DFT results

hybrid DFT (HSE06) gives Fe$_{2}$LaSi (11$\bar{2}$0) (#166) (6.1 Å film) a density of electronic states g(E) within roughly 0.2 eV on either side of the Fermi level of 0.429 states/eV per atom, a spin polarization P close to the Fermi level of -24.30 % and a largest local magnetic moment (spin contribution) of 3.002 μ_B.
DFT (r2SCAN) predicts that Ni$_{2}$Hf$_{2}$Mg (100) (#127) (10.8 Å film) has a density of electronic states g(E) within roughly 0.2 eV on either side of the Fermi level of 0.759 states/eV per atom.
DFT (PBEsol) predicts that GaCoGe (110) (#216) (11.8 Å film) has a density of electronic states g(E) within roughly 0.2 eV on either side of the Fermi level of 0.698 states/eV per atom.
DFT (r2SCAN) predicts that TlSr (110) (#221) (14.2 Å film) has a density of electronic states g(E) within roughly 0.2 eV on either side of the Fermi level of 0.593 states/eV per atom.
r2SCAN+SOC gives Zn$_{5}$Au$_{2}$Ir (100) (#139) (4.0 Å film) a density of electronic states g(E) within roughly 0.2 eV on either side of the Fermi level of 0.319 states/eV per atom.
hybrid DFT (HSE06) gives CuCo$_{2}$Ti$_{2}$ (100) (#127) (10.0 Å film) a density of electronic states g(E) within roughly 0.2 eV on either side of the Fermi level of 0.540 states/eV per atom.
EV93 predicts that a (100) surface slab of In$_{3}$Zn$_{2}$ (about 11 Å thick, with Mg for the outermost In) has a density of electronic states g(E) within roughly 0.2 eV on either side of the Fermi level of 0.435 states/eV per atom.
HISS gives Ga$_{2}$RuCa (001) (#62) (8.8 Å film) a density of electronic states g(E) within roughly 0.2 eV on either side of the Fermi level of 0.425 states/eV per atom.
HSEsol predicts that CuAgScY (#99) has a density of electronic states g(E) within roughly 0.2 eV on either side of the Fermi level of 0.521 states/eV per atom and a mean carrier speed at the Fermi energy of 5.020 10⁵ m/s.
TM gives the (010) surface of TiW2NbO8 (Imm2) (10.3 Å film) a density of electronic states g(E) within roughly 0.2 eV on either side of the Fermi level of 0.422 states/eV per atom.
DFT (LDA) gives MgScZn3 (Cmcm) a density of electronic states g(E) within roughly 0.2 eV on either side of the Fermi level of 0.570 states/eV per atom.
DFT (r2SCAN) gives InCr$_{2}$Cl$_{6}$ (#162) a density of electronic states g(E) within roughly 0.2 eV on either side of the Fermi level of 0.779 states/eV per atom, a spin polarization P close to the Fermi level of 100 % and a largest local magnetic moment (spin contribution) of 3.282 μ_B.